Calculated properties

At the HSE06 on r2SCAN geometries level, a Zn atom (neighbours O at 1.90, 1.93 and 1.97 Å; H at 1.82 Å; nearest metal Zn at 2.80 Å; 1.82 Å from the defect) at an O vacancy holding two H (charge 0; as two H on metals; the missing O was bonded to 1 In and 3 Zn; nearest metals Zn at 1.8 Å, In at 1.9 Å, Zn at 2.0 Å, Zn at 3.2 Å and Zn at 3.2 Å) in amorphous InGaZnO4 with a low mass density of 4.75 g cm⁻³ (remark: such values missed their lab check; a learned potential made the glass; includes a lasting rearrangement of the glass) shows a C_Q (e²qQ/h) of ⁶⁷Zn of 24.6 MHz and an asymmetry ηQ of the quadrupole coupling tensor of 0.62.

At the optB88-vdW//rev-vdW-DF2 level, AlH(CH3)2(ads) → Al(CH3)2(ads) + H(ads) on θ-CuAl2(001) (Al termination, I precoverage 6.8 nm⁻²) (A = 1.46 nm²) (remark: the same calculation in rev-vdW-DF2 missed its lab check on clean surfaces' barriers; the surface itself rearranges; the layer rearranges into a higher form than its reference, and a lower one may exist) shows a reverse activation energy relative to the separately adsorbed products of 1.07 eV.

At the DFT-r2SCAN level, Cl_O in amorphous In-Ga-Zn-O (In:Ga:Zn = 1:4:1) (per-site values, averaged) (remark: a learned potential made the glass; not checked against measurements; the sites that gave a value needn't be typical) shows a ΔE for filling V_O with ½Cl2 (q = 0 → +1, EF = E_CBM, negative if favorable) of -2.04 eV and a ΔE for filling V_O with ½Cl2 (q = +2 → +1, EF = E_CBM, negative if favorable) of -2.12 eV.

At the HSE06 ΔSCF level, a Si atom (bonded to 1 H at 1.51 Å, 1 O at 1.68 Å and 2 Si at 2.32 to 2.35 Å; bonded to the added H; 0.3 Å into the Si from the interface) at interstitial H (charge -1; 1.1 Å into the amorphous SiO2 from the interface) in a stack of Si(110) with an overlayer of SiO2 (remark: atoms' shifts narrowly missed their lab check; one small model of the interface; the frozen core made Si's shifts 12% too large in test molecules) shows a Si 2p CLS vs. the same atom with the defect absent of -0.69 eV.

At the DFT-r2SCAN level, a Ga atom (bonded to 4 O; 2.37 Å from the defect) at interstitial H (charge -1; as a hydroxyl; nearest metals Ga at 2.4 Å, In at 2.6 Å, Ga at 2.7 Å, Ga at 2.9 Å and Ga at 2.9 Å) in amorphous In-Ga oxide (In:Ga = 1:5) (remark: such values missed their lab check; a learned potential made the glass; metals trap two of the electrons, and in HSE06 such forms are almost never as stable as charge +1) shows a ⁷¹Ga quadrupolar coupling constant C_Q of 14.2 MHz and an asymmetry ηQ of the quadrupole coupling tensor of 0.61.

According to r2SCAN on r2SCAN+rVV10 geometries, an N atom (bonded to 2 C and Zr, and to Zr of the surface; one of 2 alike) of intact adsorbed Zr(NEtMe)4 on bare monoclinic ZrO2(-111) (coverage 0.75 per nm²) has a Bader effective charge of nitrogen in the ground state of -1.30 e, a Bader charge on core-ionised N, counting the hole's positive charge of -1.22 e, an adsorbate's uptake of Bader electrons in response to core ionisation (overstates the charge transfer) of 0.21 and a difference between the highest and lowest initial-state N 1s shifts of like atoms of 0.27 eV.

At the r2SCAN+rVV10 level, (001)-oriented polar orthorhombic Hf0.5Zr0.5O2 (space group Pca2_1) between short-circuited (110)-oriented molybdenum electrodes (8 cation planes thick, ordered alloy, bcc Mo strained to fit the film, abrupt single-domain model, polarization counted from cubic fluorite, with Ta in place of the metal of the electrode's first plane at its top interface, polarized away from the top interface, planes counted from the interface that the polarization points away from) (remark: not checked against measurements) shows a Fermi-level density of states of cation layer 7 of 0.0077 per eV per cation and a Fermi-level density of states of cation layer 8 of 0.14 per eV per cation.

At the HSE06 ΔSCF on r2SCAN+rVV10 geometries level, a C atom (bonded to 3 H and N) of intact adsorbed HNEtMe on a-HfO2 with OH coverage of 6.7 nm⁻² (surface concentration Γ = 0.84 nm⁻²) (remark: not checked against measurements; one small patch, and a learned potential made the glass) shows a core-level C 1s binding-energy shift (relative to C bonded to 3 H and N in gaseous HNEtMe) of -0.82 eV.

At the DD-PBE0 on HSE06 geometries level, a carbon–carbon defect pair (C_B–C_B) in h-BN (at the measured lattice, charge +1, spin 1/2, about C2v symmetry, nucleus: B with 3 N at 1.42 to 1.52 Å, 2.49 Å from the atom with the most spin) shows an isotropic ¹¹B hyperfine coupling constant of 1.99 MHz, a dipolar hyperfine coupling T of ¹¹B (A∥ = a_iso + 2T) of -0.31 MHz, a ¹¹B quadrupolar coupling constant CQ of 3.48 MHz and an integrated spin magnetization in the atom's Voronoi volume of 0.002 electrons.

According to HSE06 on r2SCAN+rVV10 geometries, o-ZrO2 (Pca2_1) anion-doped with S on 3.12% of the anion sublattice (σ = 0, Zr32O62S2 cell, uniform +P → tetragonal → −P switching) (remark: not checked against measurements; the tetragonal structure is distorted) has a ferroelectric switching energy barrier of 68.8 meV per formula unit.

According to DFT-HSE06, a hydrogen–hafnium defect pair (H_i–Hf_Y) in cubic Y2O3 (space group Ia-3) (charge -1, spin 1/2, on the Y site with 6 O at a mean 2.28 Å, about C1 symmetry, nucleus: Y with 6 O at 2.25 to 2.38 Å, 3.8 Å from the atom with the most spin) (remark: hardly checked against measurements for such a metal; the orbital term is left out, and may be large; the isotropic part lacks core polarization) has a ⁸⁹Y isotropic hyperfine coupling constant of -31.9 MHz and a ⁸⁹Y uniaxial hyperfine constant (A∥ − a_iso)/2 of -3.36 MHz.

At the PBEsol on r2SCAN geometries level, tungsten diffusion via vacancies in RuSi (space group Pm-3m) (substitutional on the Ru site, paired with V_Ru) (remark: not checked against measurements; may not be converged with the cell's size) shows a solute–vacancy binding energy (positive = attractive) of -0.15 eV.